Simulation summary

We ran harmonic transition-state theory on r2SCAN+rVV10//rev-vdW-DF2 on CH3CH2I* → C2H5* + I* on Ir(111) precovered with 2.9 CH2CHCH2/nm² (in-plane cell area 1.03 nm²) (remark: the same calculation in rev-vdW-DF2 missed its lab check on clean surfaces' barriers; the program warned about an electronic state; the layer rearranges into a higher form than its reference, and a lower one may exist) and found that its log10 of the forward rate constant in s⁻¹ at 200 °C is 8.8, its log10 of the forward rate constant in s⁻¹ at 300 °C is 9.6, its log10 of the forward rate constant in s⁻¹ at 400 °C is 10.2 and its log10 of the reverse reaction rate per site in s⁻¹ at unit coverages and 300 °C is -3.1.